Computed values

At the GGA-PBE level, SnGeSi₂O₈ (space group #10) ((001) biaxial strain, ε = +2.4%) shows an energy relative to the unstrained cell of 12.86 meV/atom and a mean in-plane stress, positive in tension of 9.084 GPa. At the SevenNet-l3i5 (machine-learned potential) level, TiMo₃N₄ (space group #164) ((0001) biaxial strain, ε = -1%) shows an energy relative to the unstrained cell of 2.769 meV/atom and a mean in-plane stress, positive in tension of -4.370 GPa. At the PET-OMAD-S (machine-learned potential) level, Ti₄NbN₅ (space group #12) ((100) biaxial strain, ε = +2.25%) shows an energy relative to the unstrained cell of 13.18 meV/atom and a mean in-plane stress, positive in tension of 9.515 GPa. At the EAM (force field) level, Ta₂WMo₂ (space group #69) ((001) in-plane biaxial strain of +3%, no out-of-plane cell relaxation) shows an energy relative to the unstrained cell of 48.39 meV/atom and a mean in-plane stress, positive in tension of 14.56 GPa. At the PET-OMat-S (machine-learned potential) level, LaYO3 (space group P3m1) (-3.6% biaxial strain in the (0001) plane) shows an energy relative to the unstrained cell of 32.47 meV/atom and a mean in-plane stress, positive in tension of -9.877 GPa. According to GGA-PBE, 4H-SiC (space group #186) (-2.4% strain along [0001], no Poisson relaxation) has an energy relative to the unstrained cell of 11.09 meV/atom and a uniaxial stress, positive in tension of -13.39 GPa. At the MACE-MPA-0 (machine-learned potential) level, SmCo₂Ge₂ (space group #139) ((001) in-plane biaxial strain of -2.4%, no out-of-plane cell relaxation) shows an energy relative to the unstrained cell of 16.25 meV/atom and a mean in-plane stress, positive in tension of -7.059 GPa. At the Stillinger-Weber (force field) level, Zn₅Se₃Te₂ (space group #44) (+1% uniaxial strain parallel to [001]) shows an energy relative to the unstrained cell of 0.499 meV/atom and a uniaxial stress, positive in tension of 0.649 GPa. At the optB88-vdW level, SrBa2F6 (space group P-3m1) (+2.25% shear strain between [0001] and [11-20]) (remark: doubtful: it includes the strain energy of another functional's geometry) shows an energy relative to the unstrained cell of 0.853 meV/atom. At the PET-OMat-S (machine-learned potential) level, Si₆GeSn₅ (space group #8) (sheared by +6.75% between the [010] and [001] axes) shows an energy relative to the unstrained cell of 9.552 meV/atom and a shear stress of 1.600 GPa. According to MACE-MPA-0 (machine-learned potential), MgCdZn₂S₄ (space group #156) (+3% strain along [0001], no Poisson relaxation) has an energy relative to the unstrained cell of 6.773 meV/atom and a uniaxial stress, positive in tension of 3.168 GPa. At the LDA level, Cs₂Pb₂Br₅I (space group #65) ((010) biaxial strain, ε = +0.8%) shows an energy relative to the unstrained cell of 0.954 meV/atom and a mean in-plane stress, positive in tension of 0.473 GPa. At the GGA-PBEsol level, wurtzite CdSe (space group P63mc) (-2% uniaxial strain along [0001]) shows an energy relative to the unstrained cell of 2.143 meV/atom and a uniaxial stress, positive in tension of -1.155 GPa. According to GGA-PBEsol, Ti₃Pt₃GeSi₂ (space group #189) ((0001) biaxial strain, ε = +1%) has an energy relative to the unstrained cell of 2.606 meV/atom and a mean in-plane stress, positive in tension of 2.970 GPa. At the LDA level, h-BN (space group P63/mmc) (+1.6% uniaxial strain along [11-20], other dimensions held) shows an energy relative to the unstrained cell of 6.090 meV/atom and a uniaxial stress, positive in tension of 14.17 GPa. At the MACE-MPA-0 (machine-learned potential) level, Sr₂TiTaO₆ (space group #123) (-1.5% uniaxial strain parallel to [100]) shows an energy relative to the unstrained cell of 2.756 meV/atom and a uniaxial stress, positive in tension of -4.661 GPa. At the GGA-PBEsol level, wurtzite BeSe (space group #186) ((0001) biaxial strain, ε = +1.5%) shows an energy relative to the unstrained cell of 4.258 meV/atom and a mean in-plane stress, positive in tension of 2.700 GPa. According to PET-OMAD-S (machine-learned potential), anatase TiO2 (space group I41/amd) (-2.4% biaxial strain in the (001) plane) has an energy relative to the unstrained cell of 11.33 meV/atom and a mean in-plane stress, positive in tension of -6.495 GPa. According to PET-MAD-S 1.6 (machine-learned potential), Sb4Se2STe3 (space group Cm) (+1.5% biaxial strain in the (010) plane) (remark: doubtful: it relaxed to a cell whose proportions differ from the given one's by over 8%) has an energy relative to the unstrained cell of 1.318 meV/atom and a mean in-plane stress, positive in tension of 0.413 GPa. According to Stillinger-Weber (force field), Zn₂SeTe (space group #3) ((100) in-plane biaxial strain of +2.4%, no out-of-plane cell relaxation) (remark: doubtful: it relaxed to a cell whose proportions differ from the given one's by over 8%) has an energy relative to the unstrained cell of 20.51 meV/atom and a mean in-plane stress, positive in tension of 4.728 GPa. At the GGA-PBE level, Cd₆TeS₃Se₂ (space group #8) ((001) biaxial strain, ε = +1%) shows an energy relative to the unstrained cell of 1.088 meV/atom and a mean in-plane stress, positive in tension of 0.602 GPa. According to MACE-MPA-0 (machine-learned potential), Mg₁₀AlAs (space group #38) (+2.4% strain along [010], no Poisson relaxation) has an energy relative to the unstrained cell of 1.881 meV/atom and a uniaxial stress, positive in tension of 1.095 GPa. According to PET-OMat-S+D3(BJ) (machine-learned potential), HfZrS4 (space group P-3m1) (-0.8% uniaxial strain along [1-100]) has an energy relative to the unstrained cell of 0.501 meV/atom and a uniaxial stress, positive in tension of -0.954 GPa. At the r²SCAN level, Ba3Ti2SnO9 (space group Cmm2) (-1.2% uniaxial strain along [010]) shows an energy relative to the unstrained cell of 1.771 meV/atom and a uniaxial stress, positive in tension of -3.345 GPa. According to PBE+D3(BJ), Nb₃MoS₇Se (space group #156) ((0001) biaxial strain, ε = +1.5%) has an energy relative to the unstrained cell of 5.745 meV/atom and a mean in-plane stress, positive in tension of 3.449 GPa. According to PET-OMat-S (machine-learned potential), thortveitite-type Mn₂V₂O₇ ((100) in-plane biaxial strain of +3%, no out-of-plane cell relaxation) has an energy relative to the unstrained cell of 15.59 meV/atom and a mean in-plane stress, positive in tension of 5.811 GPa. At the Stillinger-Weber (force field) level, Cd₂Zn₆S₇Se (space group #8) ((010) biaxial strain, ε = +0.75%) shows an energy relative to the unstrained cell of 0.984 meV/atom and a mean in-plane stress, positive in tension of 0.974 GPa. At the MACE-MPA-0 (machine-learned potential) level, HfMoN₂ (space group #187) (-3% strain along [11̄00], no Poisson relaxation) shows an energy relative to the unstrained cell of 14.75 meV/atom and a uniaxial stress, positive in tension of -15.29 GPa. According to PET-MAD-S 1.6 (machine-learned potential), HfZr3O8 (space group P-4m2) (-1% uniaxial strain along [110]) has an energy relative to the unstrained cell of 1.478 meV/atom and a uniaxial stress, positive in tension of -4.239 GPa. At the GGA-PBE level, In3AlAs4 (space group R3m) (+1.5% biaxial strain in the (0001) plane, other dimensions held) shows an energy relative to the unstrained cell of 4.797 meV/atom and a mean in-plane stress, positive in tension of 1.779 GPa. According to GGA-PBE, LaH₃ (space group #225) (-0.5% uniaxial strain parallel to [110]) has an energy relative to the unstrained cell of 0.031 meV/atom and a uniaxial stress, positive in tension of -0.198 GPa. At the GGA-PBE level, gamma-CuCl ((110) biaxial strain, ε = +0.75%) shows an energy relative to the unstrained cell of 0.305 meV/atom and a mean in-plane stress, positive in tension of 0.447 GPa.